| Formula | Symmetry | Case | Functional | Remark | Result |
|---|---|---|---|---|---|
| substitutional F at the O site in a-InGaZnO with In:Ga:Zn = 5:1:6 | - | on O site, pre-defect bond distances to Ga/In/In = 1.84/2.06/2.16 Å | HISS | a learned potential made the glass; not checked against measurements; one site in one model; includes a lasting rearrangement of the glass | charge-state transition level (−/+) under the CBM -0.62 eV |
| cyclo[CH(SiH)CHCHCHCH]* → C5H5* + SiH* on the Si-terminated IrSi(011) surface (b < a < c) | - | - | harmonic transition-state theory on rev-vdW-DF2 | this method missed its lab check on barriers; the saddle has no imaginary mode on a rigid slab | log₁₀ of the forward rate constant k_f (s⁻¹) at 200 °C 8.1; log₁₀ of the forward rate constant k_f (s⁻¹) at 300 °C 9.0; log₁₀ of the forward rate constant k_f (s⁻¹) at 400 °C 9.6; log10 of the reverse rate constant in s⁻¹ at 300 °C, per site at unit coverages 11.5 |
| amorphous multicomponent oxide with In, Ga and Zn cations in a mole ratio of 2:2:1 | - | O atom (bonded to 2 In and 1 Zn; 3.55 Å from the defect) at interstitial H (charge +1; as a hydroxyl; nearest metals Zn at 2.5 Å, Zn at 2.6 Å, Ga at 2.7 Å, In at 2.7 Å and In at 2.9 Å) | HSE06 on r2SCAN geometries | such values missed their lab check; a learned potential made the glass | ¹⁷O quadrupole coupling constant (C_Q) 5.15 MHz |
| gaseous i-C3F7 | - | name: heptafluoroisopropyl radical | PBE0-D3(BJ)//ωB97X-D3(BJ) | - | adiabatic ionisation energy 10.04 eV |
| amorphous SiO2 with 4.1 OH per nm², carrying the product of O-H* + WF6 → O-WF5* + HF | - | reaction WF5* + H2 → WHF4* + HF, 1.45 nm² cell, gas at 10 Pa | transition-state theory on r2SCAN+rVV10 | not checked against measurements; one patch of a glass that a learned potential made; the reference surface relaxed to a lower form; the slab has a lower form | Arrhenius activation energy of the reaction from the adsorbed state at 250 °C 1.62 eV; log10 of the prefactor of the reaction from the adsorbed state in s⁻¹ at 250 °C 9.8; lg(k/s⁻¹) for the reaction starting from the adsorbed state, 250 °C -5.9; log10 of the reverse rate constant in s⁻¹ at 250 °C 10.1; base-10 logarithm of the reactive sticking coefficient, 250 °C -18.8 |
| wurtzite AlN | P63mc | O on N's site next to a vacancy of N, charge -1, spin 1/2, about Cs symmetry | PBEsol on HSE06 geometries | - | summed spin population Σρ(Al) 0.71 electrons; summed spin population Σρ(N) 0.28 electrons; summed spin population Σρ(O) 0.01 electrons |
| reaction Ni(CH2CHCH2)* + H* → Ni* + CH3CHCH2* on Al/Ni-terminated NiAl(110) | - | - | harmonic transition-state theory on r2SCAN+rVV10//rev-vdW-DF2 | the same calculation in rev-vdW-DF2 missed its lab check on barriers; the saddle is only one stage's, and another may be higher; DFT didn't follow the whole path | log10 k_fwd (s⁻¹ per site, unit coverages) at 200 °C -2.1; log10 k_fwd (s⁻¹ per site, unit coverages) at 300 °C 0.3; log10 k_fwd (s⁻¹ per site, unit coverages) at 400 °C 2.0; log10 of the reverse rate constant in s⁻¹ at 300 °C, per site at unit coverages 9.6 |
| isolated system of one neutral boron atom and one neutral tellurium atom | - | b = 0 trajectory on the lowest electronic state found, as a function of relative translational energy | scalar-relativistic PBE0 | not checked against measurements | r_min(E = 1 eV) 1.507 Å; r_min(E = 3 eV) 1.451 Å; r_min(E = 10 eV) 1.321 Å; r_min(E = 30 eV) 1.125 Å; r_min(E = 100 eV) 0.851 Å; r_min(E = 300 eV) 0.622 Å |
| orthorhombic titanium monosilicide | Pnma | B hopping between interstitial positions, fastest direction: [010], at 1 bar B2H6 and 1 bar H2, dilute limit, compound formation neglected | RPBE + harmonic transition-state theory on rescaled r2SCAN geometries and vibrations | not checked against measurements | log₁₀[Φ/(atoms m⁻¹ s⁻¹)] at 100 °C -12.8; log₁₀[Φ/(atoms m⁻¹ s⁻¹)] at 400 °C 5.0 |
| Ga on W's site in free-standing monolayer 2H-WSe2 | - | - | rev-vdW-DF2 | such values missed their lab check | charge-state transition level (0/+) referenced to the VBM -0.05 eV; charge-state transition level (0/+) under the CBM 1.65 eV; ε(+1/0) vs. vacuum -5.37 eV; charge-state transition level (−/0) referenced to the VBM 0.85 eV; charge-state transition level (−/0) under the CBM 0.75 eV; ε(0/-1) vs. vacuum -4.46 eV |
| isolated tantalum atom on a free-standing hexagonal BN monolayer with a quadruple vacancy, formed by removing one N atom and the three atoms bonded to it | - | adsorbed state, relaxed | r2SCAN+rVV10 | this method missed its lab check | vertical distance from the sheet midplane 0.00 Å |
| O at the Σ5 (001) twist grain boundary in fcc Rh | - | 1.38 solute atoms per nm² | GGA-PBEsol | the same calculation in r2SCAN missed its lab check | minimum segregation energy over all sites, relative to the most stable bulk Rh site (negative if bound) -1.14 eV |
| cubic indium monophosphide | F-43m | [221] tensile deformation with full transverse and shear relaxation | r²SCAN | - | ΔV/V_0 at 1% tensile strain 0.5 %; ΔV/V_0 at 2.5% tensile strain 1.2 %; ΔV/V_0 at 5% tensile strain 2.5 %; ΔV/V_0 at 7.5% tensile strain 3.6 %; ΔV/V_0 at 10% tensile strain 4.8 %; ΔV/V_0 at 12.5% tensile strain 5.8 % |
| amorphous Al2O3 with 7.2 OH per nm² | - | reaction [CH3O3S]* + MoCl5 → Cl* + [CH3O3S]MoCl4 at a full inhibitor layer of methanesulfonic acid (bound by MeSO3H + OH* → CH3SO3* + H2O; 3.6 per nm²), 1.11 nm² cell | rev-vdW-DF2//r2SCAN+rVV10 | not checked against measurements; in the adsorbed product the ligand only bridges to the surface; one patch of a glass that a learned potential made; the slab has a lower form | ΔE_rxn (separated reactants → adsorbed products) -0.48 eV |
| isolated system of one neutral xenon atom and one neutral cesium atom | - | lowest electronic state found, unrestricted calculation | scalar-relativistic r2SCAN | - | ⟨S²⟩ at 0.8 Å 8.77; ⟨S²⟩ at 0.9 Å 2.02; ⟨S²⟩ at 1 Å 3.75; ⟨S²⟩ at 1.1 Å 3.75; ⟨S²⟩ at 1.2 Å 0.75; ⟨S²⟩ at 1.3 Å 3.76 |
| bare W(110) versus methylated amorphous SiO2 (a model of SiOCH), with 2.8 Si-CH3 and 1.4 OH per nm² | - | initial uptake of tetrakis(dimethylamido)hafnium after the inhibitor bis(dimethylamino)dimethylsilane (100 Pa; a full layer wherever it stays), precursor at 10 Pa | transition-state theory on r2SCAN+rVV10 (no better than guessing on published processes) | this method missed its lab check on sticking probabilities; first steps on ideal surfaces, not a film's selectivity; one patch of a glass that a learned potential made; the slab may have a lower form; this approach missed its lab check on selectivity; uptake on SiOCH is rough; uptake on W(110) may be too high | log10 of the ratio of the uptake rate on W(110) to that on SiOCH at 150 °C -11.4; log10 of the ratio of the uptake rate on W(110) to that on SiOCH at 250 °C -9.5; log10 of the ratio of the uptake rate on W(110) to that on SiOCH at 350 °C -8.2 |
| gas-phase dissociative ionization e⁻ + GaMe(OtBu) → GaMe + OtBu⁺ (rearranged) + 2 e⁻ | - | - | B2GP-PLYP-D3(BJ)//ωB97X-D3(BJ) | not checked against measurements | 0 K thermochemical threshold energy 8.33 eV |
| polar Pca2₁ phase of Hf0.5Zr0.5O2 with 6.25 cat.% Sc and compensating vacancies on 1.56% of O sites | - | single-domain (001) epitaxial film at +3% in-plane biaxial strain, single Hf15Zr15Sc2O63 SQS, 1 ∥ long axis, 3 ∥ polarization defined relative to the fluorite phase | DFT-LDA | not checked against measurements | elastic constant C11 247 GPa; elastic constant C22 351 GPa; elastic constant C33 333 GPa; elastic constant C23 106 GPa; elastic constant C13 77 GPa; elastic constant C12 68 GPa |
| InAs | F-43m | B on In's site at the intrinsic stacking fault on (111), charge 0, relative to its site in the bulk | HSE06 on r2SCAN geometries (VASP) | not checked against measurements | site energy at 0.4 Å from the fault center toward the cation face (hexagonal stacking) 0.027 eV; relative energy of the site in a hexagonally stacked layer 3.1 Å from the fault centre towards the anion-terminated face 0.051 eV; site energy at 4.0 Å from the fault center toward the cation face (cubic stacking) -0.018 eV |
| gaseous O3⁺ | - | doublet, much stretched, cation of: ozone | ωB97X-D3(BJ) | DFT may falsely share the charge between the ion's pieces | shortest O-O distance 1.134 Å; O-O-O angle 117 degrees |
| polar o-phase (Pca21) ZrO2 (101) film with 8 layers of metal ions and vacuum on both sides | - | polar axis ∥ c, 1×2 cell (74 Å²), OH⁻ adsorption on the (+) face and H⁺ adsorption on the (−) face, 1 each per cell | LDA on r2SCAN+rVV10 geometries | not checked against measurements | parent-crystal ΔE vs. bulk monoclinic (P21/c) 40.1 meV per cation |
| cubic AlMo3 | Pm-3n | random distribution of Al on the Mo sublattice, concentration 8% on the molybdenum sublattice, 6.2 per 100 sites overall | LDA on PBEsol geometries | - | electronic density of states at the Fermi energy, N(E_F) 0.48 states/(eV atom) |
| gas-phase dissociative electron attachment e⁻ + iPrOH → OiPr + H⁻ | - | parent molecule: isopropanol | B2GP-PLYP-D3(BJ)//ωB97X-D3(BJ) | not checked against measurements | 0 K thermochemical threshold energy 3.89 eV |
| Gd-substituted wurtzite GaN (33.3% cation-site substitution) | - | (0001) film, -1% biaxial strain, one Ga32Gd16N48 SQS | r²SCAN | the same calculation in r2SCAN+rVV10 missed its lab check | high-frequency dielectric constant perpendicular to the c axis 6.21; out-of-plane optical dielectric constant (parallel to c) 6.26 |